Compound  Space group  System  Functional  Result
PdAgSn6  R-3, No. 148  in the NiAgSn6 lattice  r²SCAN  density of electronic states g(E) within roughly 0.2 eV on either side of the Fermi level 0.407 states/eV per atom
AgCu8  R-3  -  EAM (force field)  frequency of the lowest Γ-point optical mode (negative values denote imaginary frequencies) 57.82 cm-1
Sc3SiCP2N  Pm  -  r²SCAN  density of electronic states g(E) within roughly 0.2 eV on either side of the Fermi level 0.043 states/eV per atom
Cs2PuO2Br4  C2/m  -  r²SCAN  magnetization M 0.22 μB per atom
V11Mn  Immm, No. 71  -  PET-OMat-S (machine-learned potential)  enthalpy of formation -0.06 eV atom⁻¹
Ca3PBrCl2  P4/mmm, No. 123  -  BEEF-vdW  bulk modulus B 37 GPa
Ca2AsH  P4/nmm, No. 129  -  PBE0  theoretical minimum direct band gap 2.890 eV
Ca2CN2H2  P-3m1  -  rev-vdW-DF2  frequency of the lowest Γ-point optical mode (negative values denote imaginary frequencies) 93.56 cm-1
C9H5N  P-1, No. 2  P = 1 GPa  AK13  theoretical energy band gap 3.10 eV
Nb2PdSe4  C2/m, No. 12  -  HSE  volume per atom 19.9 Å³/atom
Ba3SeO6  R-3, No. 148  -  r²SCAN+rVV10  enthalpy of formation -2.36 eV atom⁻¹
HgMg2S2Te  P3m1  +1% uniaxial strain along [0001]  vdW-DF3-opt1  volume per atom 26.7 Å³/atom